First-principles data

Within GGA-PBEsol, Ti substituting for Sr in rock-salt SrO (Fm-3m) (1 in 16) (remark: doubtful) is found to have a net spin moment of the cell of 1.78 μB and a largest spin moment on one atom of 1.075 μB.